crystal & symmetry & theory & result \\
\hline
NiPZr & P6$_3$/mmc, no. 194 & r²SCAN & share of sunlight that a flat surface absorbs 52 %; plasmonic quality −ε1/ε2 at 633 nm 0.00; reflectance at 633 nm 44 %; transmittance of daylight through a film 10 nm thick 31 %; contrast of the reflectance between polarisations at 633 nm 6 points; ratio of the second-greatest to the greatest of the three principal plasma energies 0.84 \\
CuSiSr & P2$_1$3, no. 198 & r²SCAN & share of sunlight that a flat surface absorbs 49 %; plasmonic quality −ε1/ε2 at 555 nm 0.00; reflectance at 555 nm 52 %; transmittance of daylight through a film 10 nm thick 25 %; contrast of the reflectance between polarisations at 555 nm 0 points; ratio of the second-greatest to the greatest of the three principal plasma energies 1 \\